elementary reaction Al(N(CH3)2)3(ad) → Al(N(CH3)2)2(ad) + N(CH3)2(ad) on Al3Sc(111) (Al/Sc-terminated)
functional: rev-vdW-DF2
remark: this method missed its lab check
transition-state energy relative to the adsorbed reactant: 0.49 eV
apparent activation energy relative to the gas-phase reactant: -1.54 eV

Ru(C2H5)(CO)* → Ru(CO)* + C2H5* on Ru(0001)
functional: r2SCAN+rVV10//rev-vdW-DF2
remark: the same calculation in rev-vdW-DF2 missed its lab check
transition-state energy relative to the adsorbed reactant: 0.60 eV